First-principles data

tetragonal (P42/nmc) ZrO2 with Ce on 6.25% of the cation sites (clamped to the polar phase's (111) plane at -2% biaxial strain, in its own lowest orientation, one quasi-random Zr30Ce2O64 cell) was studied in r2SCAN+rVV10 (remark: not checked against measurements), where its shortest lattice parameter of the pseudocubic cell equals 5.085 angstrom, its median of the three pseudocubic lattice parameters equals 5.090 angstrom and its longest edge of the pseudocubic cell equals 5.222 angstrom.